Simulation summary

[PET-OMat-S (machine-learned potential)] MnFeAlAs (P2₁, monoclinic): formation energy per atom = -0.21 eV per atom
[PET-MAD-S 1.6 (machine-learned potential)] In₃GaBi₄ (P-43m, cubic): formation energy per atom = -0.07 eV per atom